Mg2Zr3TiC2 (P3m1); r²SCAN; ρλ along the worst axis: 41.3 ×10⁻¹⁶ Ω m²; spin polarization of the current: 20 %
orthorhombic GeNi₂Sc₆ (No. 71); r²SCAN; ρλ along the worst axis: 51.7 ×10⁻¹⁶ Ω m²
hexagonal Hf₄InN₃ (No. 194); r²SCAN; ρλ along the worst axis: 28.9 ×10⁻¹⁶ Ω m²
orthorhombic Ag₃In₃Zr₂ (No. 47); r²SCAN; ρλ along the worst axis: 18.9 ×10⁻¹⁶ Ω m²
monoclinic GeNi₇Pt₄ (No. 8); r²SCAN; ρλ along the worst axis: 19.3 ×10⁻¹⁶ Ω m²; spin polarization of the current: 37 %
tetragonal SnZnZr₄ (No. 124); r²SCAN; ρλ along the worst axis: 19.1 ×10⁻¹⁶ Ω m²
monoclinic Ga₂Mg₅Zn₁₂ (No. 12); r²SCAN; ρλ along the worst axis: 15.1 ×10⁻¹⁶ Ω m²
tetragonal GaIr₂V (No. 123); r²SCAN; ρλ along the worst axis: 15.0 ×10⁻¹⁶ Ω m²